Computed values

compound & symmetry & case & theory & remark & result \\
\hline
Ba5Sr3Ca2Zn2 & I4mm & I4mm order with 47% unlike pairs & PET-OMat-S (machine-learned potential) & - & heat of formation -0.1 eV atom⁻¹ \\
Na2H2Te & No. 15 & - & DFT (r2SCAN) & doubtful & electron effective mass 0.34 m₀ \\